With r2SCAN meta-GGA, we obtain for Hf on Ta's site in amorphous Ru50Ta50 (mean over sites) (remark: this method missed its lab check; a learned potential made the glass; only 2 sites gave a value; sites were chosen for an easy hop of the host's atom) an activation energy of the vacancy hop relative to Ta's own (barrier difference less binding) of -0.47 eV.
With PBEsol on r2SCAN geometries, we obtain for an Al atom occupying an Ta site in amorphous Cu50Ta50 (mean over sites) (remark: the same calculation in r2SCAN missed its lab check; a learned potential made the glass; only 2 sites gave a value; sites were chosen for an easy hop of the host's atom) an activation energy of the vacancy hop relative to Ta's own (barrier difference less binding) of -0.18 eV.
Calculations on an Sn atom occupying an Ta site in amorphous Ta4N5 (mean over sites) with r2SCAN meta-GGA (remark: not checked against measurements; a learned potential made the glass; only 1 site gave a value; sites were chosen for an easy hop of the host's atom) yield an activation energy of the vacancy hop relative to Ta's own (barrier difference less binding) of -0.79 eV.
Calculations on Pd on Ta's site in amorphous TaN (mean over sites) with PBEsol on r2SCAN geometries (remark: not checked against measurements; a learned potential made the glass; some hops differ from the host atom's; some hops end in hardly any well; only 2 sites gave a value; sites were chosen for an easy hop of the host's atom) yield an activation energy of the vacancy hop relative to Ta's own (barrier difference less binding) of -1.74 eV.